Simulation summary

Within PBEsol+SOC, the (100) facet of tetragonal NpNi2Ge2 (space group I4/mmm) (film 6.0 angstroms in thickness) (remark: not the ground state; doubtful) is found to have a density of states within about 0.2 eV of the Fermi energy of 1.813 states/eV per atom, a maximum site-projected spin moment of 3.609 μB and a maximum magnitude of the site-projected orbital moment of 4.007 μB.
Within BEEF-vdW, the (11-20) surface of Hf2GaC (space group P63/mmc) (8.1 Å film) is found to have a density of states within about 0.2 eV of the Fermi energy of 0.722 states/eV per atom.